First-principles data

HSE06 predicts that oxygen vacancy with incorporated sulfur near the interface between amorphous SiO2 and the amorphous InGaZnO4 beneath it (a-InGaZnO4 side of interface 2, d = 0.7 Å) (remark: one site in one model; not checked against measurements) has a binding energy (positive if bound) relative to a free S atom (charge +1 before and after) of 2.80 eV and a binding energy (positive if bound) relative to a free S atom (charge 0 before and after) of 4.63 eV. HISS gives oxygen vacancy with incorporated sulfur near the interface between amorphous HfO2 and the amorphous InGaZnO4 beneath it (a-HfO2 side of interface 1, d = 5.7 Å) (remark: one site in one model; a lower structure may be missing; the passivant doesn't stay bonded at the defect; includes a wider rearrangement of the stack; an unsure charge correction; not checked against measurements) a binding energy (positive if bound) relative to a free S atom (Fermi level at the VBM of amorphous InGaZnO4) of 17.00 eV, a binding energy (positive if bound) relative to a free S atom (Fermi level at mid-gap of amorphous InGaZnO4) of 9.90 eV and a binding energy (positive if bound) relative to a free S atom (Fermi level at the CBM of amorphous InGaZnO4) of 2.79 eV. HSE06 gives oxygen vacancy with incorporated sulfur near the interface between amorphous Al2O3 and the amorphous InGaZnO4 beneath it (a-InGaZnO4 side of interface 1, d = 0.2 Å) (remark: one site in one model; a lower structure may be missing; the passivant doesn't stay bonded at the defect; includes a wider rearrangement of the stack; an unsure charge correction; its depth differs with its charge; not checked against measurements) a binding energy (positive if bound) relative to a free S atom (Fermi level at the VBM of amorphous InGaZnO4) of 10.67 eV and a binding energy (positive if bound) relative to a free S atom (Fermi level at mid-gap of amorphous InGaZnO4) of 5.42 eV. HISS gives a near-interface V_O–S complex for SiO2 on Si0.75Ge0.25(001) pseudomorphically strained to Si (located in Si0.75Ge0.25, interface 1 at a distance of 0.3 Å) (remark: one site in one model; not checked against measurements) a binding energy (positive if bound) relative to a free S atom (charge 0 before and after) of 4.84 eV, a binding energy (positive if bound) relative to a free S atom (Fermi level at the VBM of Si0.75Ge0.25) of 4.84 eV, a binding energy (positive if bound) relative to a free S atom (Fermi level at mid-gap of Si0.75Ge0.25) of 4.84 eV and a binding energy (positive if bound) relative to a free S atom (Fermi level at the CBM of Si0.75Ge0.25) of 4.84 eV. HSE06 predicts that oxygen vacancy with incorporated sulfur near the interface between amorphous Al2O3 and the amorphous SiO2 beneath it (a-Al2O3 side of interface 1, d = 0.6 Å) (remark: one site in one model; a lower structure may be missing; includes a wider rearrangement of the stack; its depth differs with its charge; not checked against measurements) has a binding energy (positive if bound) relative to a free S atom (charge +2 before and after) of 1.59 eV and a binding energy (positive if bound) relative to a free S atom (Fermi level at the VBM of amorphous Al2O3) of 1.91 eV.